tetragonal LiBeAs (P4/nmm, #129), (001) surface; r²SCAN+rVV10; surface energy per unit area: 0.49 J/m2
hexagonal Cu5Al (P-62m, #189), (0001) surface; BEEF-vdW, on RPBE's structures; energy of adsorption Ead of sulfur at the BEEF-vdW level: -1.23 eV
monoclinic In3VO7 (P2_1/c, #14); r²SCAN+U; cell volume per atom: 12.7 Å³ per atom
antiperovskite La3AlN (Pm-3m, #221); PBEsol; bulk modulus B: 72 GPa
B20 RhSi; r2SCAN; minimum anti-site pair energy: 3.67 eV
trigonal Li7Cd2 (P-3m1, #164); r2SCAN; ΔHf: -0.15 eV/atom
monoclinic Ba6Ge2O (P2_1/c, #14), Mg_{i}; the study of a defect (r²SCAN, against HSE06's band edges); defect formation energy at mid-gap under the most favorable growth conditions: 1.30 eV; formation energy of the interstitial with the Fermi level at midgap, referenced to the pure element: 1.01 eV
monoclinic NiAsS3 (C2/m, #12); HSE06; calculated minimum vertical gap between the valence and conduction bands: 2.37 eV
rhombohedral ZrTi3N4 (R-3m, #166), (01-15) surface; r2SCAN; electron work function: 2.67 eV
Rb2ZnSnS4 (I-4); HSE06; cell volume per atom: 29.0 Å³ per atom
NaMgAs (P4/nmm); the study of doping limits (r²SCAN, against HSE06's band edges); CBM energy minus n-type Fermi-level pinning energy: -0.408 eV; p-type dopability limit above the valence band edge: -0.06 eV
hexagonal Mn6Si2B (P-62m, #189); r2SCAN; maximum local moment m_max: 3.04 μ_B; magnetization: 1.91 T; Fermi-level spin polarization magnitude: 0.00 %; ferromagnetic stabilization energy relative to the lowest competing magnetic order: 31 meV per magnetic atom
cubic In4GeS4 (Pa-3, #205), Ir_{Ge}; r²SCAN, against HSE06's band edges; donor ionization energy: 0.92 eV; depth of the defect's deepest level from the nearer band edge: 0.92 eV
cubic Li3DyPd8Sn4 (Pm-3m, #221); r2SCAN; ΔHf: -0.67 eV/atom
Hf3CuO (Cmcm), (023) surface; r²SCAN+rVV10; surface energy per unit area: 2.18 J/m2
moganite (SiO2), Li_{i}; r²SCAN, against HSE06's band edges; donor ionization energy: 1.46 eV; depth of the defect's deepest level from the nearer band edge: 1.46 eV